Calculated properties

With PBEsol, we obtain for three-coordinate N next to Nb in the HfO₂ layer of a HfO₂ (2.75 nm)/SiO₂ (1 nm) gate stack an equivalent oxide thickness of 1.62 nm.